formula & space group & theory & volume [Å³/atom] \\
\hline
Ga2Te5 & I4/m & DFT-PBEsol & 30.2 \\
SnSi2O6 & C2 & rigid-ion Morse (force field) & 14.8 \\